{"compound": "ZnRh₂Ga", "space_group": "Fm3̄m", "method": "r2SCAN", "volume per atom [Å^3/atom]": 13.3}
{"compound": "RuSi₂", "space_group": "I4/mcm", "method": "PBEsol", "volume per atom [Å^3/atom]": 13.9}